Simulation summary

ZrSn3S4Se4 (P3m1), -1.2% biaxial strain in the (0001) plane by PBE+D3(BJ) → mean atomic volume 23 Å^3/atom
In2SeS (Pmn21, orthorhombic) by LDA → ΔH_f -0.5 eV per atom
LiBiI4 (Imma), +0.5% biaxial strain in the (001) plane by PBE → strain energy per atom 0.079 meV atom⁻¹, average of the two in-plane principal stresses (tension taken as positive) 0.081 GPa
GaB2N2P (P3m1, trigonal) by MACE-MPA-0 (machine-learned potential) → C44 98.37 GPa, Poisson's ratio ν_H in the Hill approximation 0.312, Vickers hardness predicted by an empirical model 11.87 GPa, polycrystalline longitudinal elastic wave velocity v_l 8.245 km s⁻¹, polycrystalline transverse sound velocity 4.309 km s⁻¹, elastic Debye temperature θ_D 670.0 K